Calculated properties

BeZn<sub>4</sub>SeTe<sub>4</sub> in Imm2 (+1.5% biaxial strain parallel to (100)) was studied in HSEsol, where its calculated band gap equals 2.10 eV. Within HSE06, YNbN<sub>2</sub> in P6<sub>3</sub>/mmc is found to have a formation energy of -1.57 eV/atom. Within PBEsol, HfZr<sub>4</sub>Zn<sub>3</sub> in P4/mmm is found to have a lattice constant a of 3.136 Å, a lattice constant c of 15.41 Å, a density of 8.105 g/cm³ and a mean distance to the nearest neighbour of 2.907 Å. AgPt<sub>2</sub>Ga in I4/mmm (in the MgPt<sub>2</sub>Ga lattice) was studied in r2SCAN, where its mean distance to the nearest neighbour equals 2.722 Å and its mean distance from the Ag site to its 12 nearest neighbours equals 2.770 Å. Within r2SCAN, Nb<sub>4</sub>N<sub>3</sub> in Cmmm is found to have a formation energy of -1.09 eV/atom. Within PET-MAD-S 1.6 (machine-learned potential), Hf4SeS in P-6m2 is found to have a bulk modulus of 110 GPa. Mg<sub>3</sub>Hg<sub>4</sub>S<sub>5</sub>Se<sub>2</sub> in R3m was studied in PBEsol+D3, where its volume equals 24.3 Å³/atom. Be5Zn in F-43m was studied in OFR2, where its volume equals 9.0 Å³/atom.